Simulation summary

PtNiAl3 (P3m1) was studied in WC, where its density of states N(E) averaged over approximately E$_F$ ± 0.4 eV equals 0.238 states/eV per atom.